DFT results

ordered Mg0.5Cd0.5SnO3 (R3, rhombohedral), point defect Ag_Mg, 1 of 4 replaced / mBJ / net spin moment of the cell 1 μB / largest spin moment on one atom 0.498 μB
Mg3FeF8 (Cmmm, orthorhombic), point defect V_F^0 (site 3 of 3), 24-site supercell / DFT-r2SCAN / net spin moment of the cell 7 μB / largest spin moment on one atom 3.619 μB
GeSi2N4 (Cc, monoclinic), point defect Bi_Ge, 1 of 4 replaced / DFT-PBE / net spin moment of the cell 0.962 μB / largest spin moment on one atom 0.131 μB
Na2ThF6 (P-62m, hexagonal), point defect V_Na^0, 27-site supercell / r²SCAN+rVV10 / net spin moment of the cell 1 μB / largest spin moment on one atom 0.099 μB
MgZnO2 (P3m1), N substituting for O (site 7 of 8), 4.17% N / DFT (LDA) (remark: doubtful) / net spin moment of the cell 0.362 μB / largest spin moment on one atom 0.142 μB
chalcopyrite magnesium silicon nitride (I-42d, tetragonal), point defect V_Si^0, 32-site supercell / rSCAN / net spin moment of the cell 4 μB / largest spin moment on one atom 0.579 μB
boron nitride (BN), point defect V_B^0 in a sheet, 32-site supercell / DFT-r2SCAN / net spin moment of the cell 3 μB / largest spin moment on one atom 0.596 μB
tantalum pentoxide (Ta2O5) (Pmmn, orthorhombic), point defect F_O (site 2 of 3), 10% F-doped / HSEsol (remark: doubtful) / net spin moment of the cell 0.122 μB / largest spin moment on one atom 0.099 μB
Al2PAs (R3m), Zn substituting for Al (next to 3 As and 1 P), 1 in 16 / DFT-PBE (remark: doubtful: the moment doesn't fit the electron count, so bands are partly filled on this k-mesh) / net spin moment of the cell 0.556 μB / largest spin moment on one atom 0.065 μB
Cd6SSe5 (Cm, monoclinic), point defect V_Cd^0 (site 5 of 6), 24-site supercell / PBE+D3(BJ) (remark: doubtful) / net spin moment of the cell 0.336 μB / largest spin moment on one atom 0.073 μB
K2CaC2O6 (C2/m, monoclinic), point defect V_K^0, 33-site supercell / DFT (LDA) (remark: doubtful: the moment doesn't fit the electron count, so bands are partly filled on this k-mesh) / net spin moment of the cell 0.778 μB / largest spin moment on one atom 0.076 μB
ordered In0.25Ga0.25Al0.5N (P-42m, tetragonal), point defect Hg_Al, 1 of 8 replaced / mBJ / net spin moment of the cell 1 μB / largest spin moment on one atom 0.163 μB